Calculated properties

Task: estimate the DFT (PBEsol) result for YScAlN3 in C2/m (remark: doubtful: it includes the strain energy of another functional's geometry).
Answer: energy of formation -1.7 eV/atom

Q: What does DFT (PBEsol) give for Hf3Zr3AlPb in R-3?
A: The energy of formation is -0.2 eV/atom.

Task: estimate the DFT (PBEsol) result for RuCo₂Si₆ in Immm.
Answer: energy of formation -0.5 eV/atom

Task: estimate the optB86b-vdW result for Ti₃Nb₃Al₂C₄ in P3̄m1 (remark: doubtful: it includes the strain energy of another functional's geometry).
Answer: energy of formation -0.7 eV/atom

Q: What does DFT-LDA give for PtIr3 in P2/m (remark: doubtful: it includes the strain energy of another functional's geometry)?
A: The energy of formation is 0.3 eV/atom.

Task: estimate the r2SCAN meta-GGA result for TiHf2SiO8 in Pm.
Answer: energy of formation -3.4 eV/atom

Task: estimate the DFT (PBEsol) result for HfSi in Cmmm.
Answer: energy of formation -0.5 eV/atom
Experiment gives HfSi (Pnma) a formation enthalpy of -142.26 kJ/mol, or -0.73719 eV/atom.

Task: estimate the DFT (PBE) result for Ge₂SiN₄ in Pm (remark: doubtful: it includes the strain energy of another functional's geometry).
Answer: energy of formation -0.3 eV/atom

Q: What does r2SCAN meta-GGA give for CrFeRh₂ in I4/mmm (remark: doubtful: it includes the strain energy of another functional's geometry)?
A: The energy of formation is 0.0 eV/atom.

Task: estimate the DFT (PBEsol) result for Sr₂TiNbO₆ in P4/mmm.
Answer: energy of formation -3.1 eV/atom

Q: What does DFT-LDA give for PbSb2O6-type SrSb2O6 in P-31m (remark: doubtful: it includes the strain energy of another functional's geometry)?
A: The energy of formation is -2.2 eV/atom.

Task: estimate the PBE+D3(BJ) result for Re₃SSe₄Te in Cm.
Answer: energy of formation -0.2 eV/atom

Task: estimate the PBE+U result for Ca2VGe2O8 in P4bm.
Answer: energy of formation -2.6 eV/atom

Task: estimate the DFT (PBE) result for BaFeRhSi₉ in C2/c.
Answer: energy of formation -0.3 eV/atom

Task: estimate the PET-OMat-S (machine-learned potential) result for Ag₅CuSn₂ in P2₁/m.
Answer: energy of formation 0.0 eV/atom

Task: estimate the r2SCAN meta-GGA result for FeCoPt₂ in F4̄3m.
Answer: energy of formation -0.1 eV/atom

Q: What does r2SCAN meta-GGA give for Na₂TaNbO₆ in Pmm2?
A: The energy of formation is -2.8 eV/atom.

Task: estimate the r2SCAN meta-GGA result for Pb2HgSTe2 in P3m1.
Answer: energy of formation -0.3 eV/atom

Q: What does DFT (PBE) give for La2AgZnSb4 in P-4m2?
A: The energy of formation is -0.7 eV/atom.

Task: estimate the MACE-MPA-0 (machine-learned potential) result for MnCoNi₂ in Pmmm.
Answer: energy of formation 0.0 eV/atom

Task: estimate the PBE+D3 result for moissanite-6H (SiC) (P63mc before relaxation).
Answer: energy of formation -0.3 eV/atom
In the lab, it shows a formation enthalpy of -65.2 kJ/mol, or -0.338 eV/atom (6H, 298 K).

Q: What does DFT (PBE) give for Fe₄Ti₄Ge₅Sn₂ in Fmm2?
A: The energy of formation is -0.3 eV/atom.

Task: estimate the DFT (PBE) result for Sn₂GeC in Pmm2.
Answer: energy of formation 0.6 eV/atom

Task: estimate the DFT (PBEsol) result for V2SeS in P-6m2.
Answer: energy of formation -0.8 eV/atom

Q: What does RPBE give for NaAu₂N in P4/mmm?
A: The energy of formation is 0.3 eV/atom.

Task: estimate the AM05 result for Ni₂Bi₃ in P3̄m1 (remark: doubtful: it includes the strain energy of another functional's geometry).
Answer: energy of formation 0.2 eV/atom

Q: What does vdW-DF2 give for Mg₃GeO₄ in Cm (remark: doubtful: it includes the strain energy of another functional's geometry)?
A: The energy of formation is -2.5 eV/atom.

Task: estimate the PET-OMat-S (machine-learned potential) result for LiMgGa₂Ge₂ in P3m1.
Answer: energy of formation -0.1 eV/atom

Q: What does SevenNet-l3i5 (machine-learned potential) give for SrAl2HfO6 in R32?
A: The energy of formation is -3.0 eV/atom.

Q: What does DFT (PBE) give for Li6Ni2Tl3 in R-3m?
A: The energy of formation is -0.1 eV/atom.

Q: What does revPBE give for Ba₂TiSnO₆ in Fm3̄m?
A: The energy of formation is -2.6 eV/atom.

Task: estimate the DFT (PBE) result for In₄PAsSb₂ in R3m (remark: doubtful: it includes the strain energy of another functional's geometry).
Answer: energy of formation -0.1 eV/atom